DFT results

## ErMn2AlAs [No. 107]
DFT-PBEsol results
formation energy: -0.4 eV/atom

## NaCl-type SnS
PET-MAD-S 1.6 (machine-learned potential) results
formation energy: -0.4 eV/atom
experiment: SnS (Pnma): formation enthalpy = -23 kcal/mol

## Mn3PtAs [No. 115]
DFT (r2SCAN) results
formation energy: -0.2 eV/atom

## CdHgSTe [No. 160]
DFT-PBEsol results
formation energy: -0.3 eV/atom

## Mo2SeTe3 [P3m1]
DFT (r2SCAN) results
remark: doubtful: it includes the strain energy of another functional's geometry
formation energy: -0.4 eV/atom

## ZrHfGe2Si2 [C2]
MACE-MPA-0 (machine-learned potential) results
formation energy: -0.5 eV/atom

## TiP-type ZrAs
DFT (r2SCAN) results
remark: doubtful: it includes the strain energy of another functional's geometry
formation energy: -1.3 eV/atom

## TiAsCl [No. 156]
optB88-vdW results
formation energy: -1.1 eV/atom

## Sr2HfZrO6 [No. 124]
DFT-PBEsol results
formation energy: -3.4 eV/atom

## NiPtAu2 [No. 187]
MACE-MPA-0 (machine-learned potential) results
formation energy: 0.1 eV/atom

## InAl2P2As [No. 156]
DFT-PBE results
formation energy: -0.4 eV/atom

## BaZrGa2Pb2 [No. 38]
PET-OMat-S (machine-learned potential) results
formation energy: -0.2 eV/atom

## In6PAs2Sb3 [No. 8]
DFT (r2SCAN) results
formation energy: -0.1 eV/atom

## KScHf2O6 [No. 25]
DFT-PBE results
remark: doubtful: it includes the strain energy of another functional's geometry
formation energy: -3.0 eV/atom

## NiAuIn [No. 156]
revPBE results
formation energy: 0.0 eV/atom

## GaAl4As4Bi [R3m]
MACE-MPA-0 (machine-learned potential) results
formation energy: -0.3 eV/atom

## Li2Ni2MnO6 [No. 5]
PBE+U results
formation energy: -1.6 eV/atom

## RuMn3S8 [No. 148]
DFT-PBEsol results
formation energy: -0.6 eV/atom

## PbCdSSe [No. 25]
DFT (r2SCAN) results
remark: doubtful: it includes the strain energy of another functional's geometry
formation energy: -0.6 eV/atom

## TaPtSe4 [No. 15]
rev-vdW-DF2 results
remark: doubtful: it includes the strain energy of another functional's geometry
formation energy: -0.5 eV/atom

## HfZr2N3 [C2/m], C2/m order with 50% unlike pairs
DFT-PBEsol results
formation energy: -2.0 eV/atom

## Ti2WVSi4 [No. 47]
DFT (LDA) results
remark: doubtful: it includes the strain energy of another functional's geometry
formation energy: -0.4 eV/atom

## Li2ZrSeO6 [No. 146]
DFT (r2SCAN) results
remark: doubtful: two programs disagree under PBEsol
formation energy: -2.1 eV/atom

## ordered W0.5Mo0.5S2 [No. 187]
SevenNet-l3i5+D3(BJ) (machine-learned potential) results
formation energy: -1.0 eV/atom